Calculated properties

K<sub>2</sub>Mo<sub>2</sub>O<sub>7</sub> (No. 2) | r2SCAN | electron effective mass m*: 6.70 m₀